{"compound": "triclinic Mg4SiGe3N8", "space_group": "P1, triclinic", "method": "PET-OMat-S (machine-learned potential)", "isotropic shear modulus μ (Hill approximation) [GPa]": 90.16, "VRH Young's modulus [GPa]": 225.3, "frequency of the highest optical mode at Γ in the computed cell [cm-1]": 819.9, "ΔE_mix vs. Pna21 MgGeN2 and Pna21 MgSiN2 [meV atom⁻¹]": 3.883, "Poisson's ratio (Voigt–Reuss–Hill average)": 0.249, "longitudinal sound velocity vl (polycrystalline) [km/s]": 8.199}
{"compound": "Ta3Nb2C5", "space_group": "Immm", "method": "PET-OMat-S (machine-learned potential)", "isotropic shear modulus μ (Hill approximation) [GPa]": 170.7, "VRH Young's modulus [GPa]": 431.6}
{"compound": "tetragonal In4GaPAs4", "space_group": "I-4m2, tetragonal", "method": "MACE-MPA-0 (machine-learned potential)", "isotropic shear modulus μ (Hill approximation) [GPa]": 23.68, "VRH Young's modulus [GPa]": 62.37, "C11 [GPa]": 94.41, "C12 [GPa]": 27.44, "C13 [GPa]": 47.88, "C33 [GPa]": 75.37}
{"compound": "orthorhombic CoRuNi3Si10", "space_group": "Imm2, orthorhombic", "method": "PET-OMat-S (machine-learned potential)", "isotropic shear modulus μ (Hill approximation) [GPa]": 45.27, "VRH Young's modulus [GPa]": 123.8, "frequency of the highest optical mode at Γ in the computed cell [cm-1]": 386.3, "ΔE_mix vs. Immm Co2Ni3Si10 and Immm Ru2Ni3Si10 [meV atom⁻¹]": 1.720, "Poisson's ratio (Voigt–Reuss–Hill average)": 0.367, "longitudinal sound velocity vl (polycrystalline) [km/s]": 6.547}